Calculated properties

HSE06 predicts that Ag2 Ge1 Mg1 O4 (space group I-4) has a heat of formation of -1.39 eV atom⁻¹.
r2SCAN+rVV10 gives As4 Ce2 Zn1 (space group Cmm2) a heat of formation of -1.06 eV atom⁻¹.
r2SCAN predicts that Fe3 Ir1 La4 Si4 (space group P-4m2) has a heat of formation of -0.59 eV atom⁻¹.
r2SCAN predicts that monoclinic Cu₂SiS₃ (space group Cc) has a heat of formation of -0.56 eV atom⁻¹.
r2SCAN+rVV10 predicts that Pb3 Sn1 Te4 (space group P4/mmm) has a heat of formation of -0.43 eV atom⁻¹.
r2SCAN gives ScNbNi2Pb2 (space group R3m) a heat of formation of -0.32 eV atom⁻¹.
r2SCAN predicts that C1 N1 Th2 (space group R-3m) has a heat of formation of -1.10 eV atom⁻¹.
r2SCAN gives Er1 Na1 P2 S6 (space group P-1) a heat of formation of -1.08 eV atom⁻¹.
HSE06 predicts that Cu2 Ge1 Hg1 S3 Se1 (space group Cm) has a heat of formation of -0.39 eV atom⁻¹.
r2SCAN gives LiHfAu4 (space group C2/m) a heat of formation of -0.52 eV atom⁻¹.
r2SCAN predicts that Pb1 Tm1 Zr2 (space group Cmcm) has a heat of formation of -0.42 eV atom⁻¹.
r2SCAN+rVV10 gives Al1 Ge2 Li1 Sr2 (space group Ibam) a heat of formation of -0.65 eV atom⁻¹.
optB88-vdW gives Al1 Si1 Te3 (space group P-31m) a heat of formation of -0.27 eV atom⁻¹.
r2SCAN predicts that Fe7 Zr2 (space group C2/m) has a heat of formation of -0.11 eV atom⁻¹.
r2SCAN gives Fe1 Ga1 O4 Zn1 (space group Imma) a heat of formation of -1.81 eV atom⁻¹.
HSE06 gives K1 Li2 P1 (space group P6/mmm) a heat of formation of -0.55 eV atom⁻¹.
r2SCAN gives Li2 S4 Sn1 Zn1 (space group Pc) a heat of formation of -1.05 eV atom⁻¹.
optB86b-vdW predicts that AlGeSe3 (space group P-31m) has a heat of formation of -0.55 eV atom⁻¹.
r2SCANh predicts that hexagonal InGaO3 (space group P63/mmc) has a heat of formation of -1.99 eV atom⁻¹.
r2SCAN predicts that N4 Y3 Zr1 (space group C2/m) has a heat of formation of -1.97 eV atom⁻¹.
r2SCAN+rVV10 predicts that As1 Pd2 Se1 (space group P2₁/c) has a heat of formation of -0.34 eV atom⁻¹.
r2SCAN gives O10 Sn2 Ti3 (space group P-42₁m) a heat of formation of -2.72 eV atom⁻¹.
r2SCAN predicts that Ba5 O12 Pa3 (space group P2₁/c) has a heat of formation of -3.49 eV atom⁻¹.
vdW-DF-cx gives Ag2WS4 (space group I-42m) a heat of formation of -0.27 eV atom⁻¹.
r2SCAN predicts that B1 N2 Zr4 (space group Cmcm) has a heat of formation of -1.34 eV atom⁻¹.
r2SCAN gives ScGaO3 (space group P63cm) a heat of formation of -2.97 eV atom⁻¹.
PBEsol predicts that Ag4 O4 Si1 (space group P4₂/n) has a heat of formation of -0.97 eV atom⁻¹.
r2SCAN predicts that O1 Ru1 Zr6 (space group P-1) (no spin) has a heat of formation of -0.89 eV atom⁻¹.
r2SCAN gives S4 Sn3 Sr1 (space group R3m) a heat of formation of -0.95 eV atom⁻¹.
r2SCAN predicts that N1 Ni2 W3 (space group P4₁32) has a heat of formation of -0.19 eV atom⁻¹.
r2SCAN+D4 gives Ce2 H4 P1 (space group R-3m) a heat of formation of -0.90 eV atom⁻¹.
HSE06+D3 predicts that Ge1 P4 S7 (space group P-3m1) has a heat of formation of 0.05 eV atom⁻¹.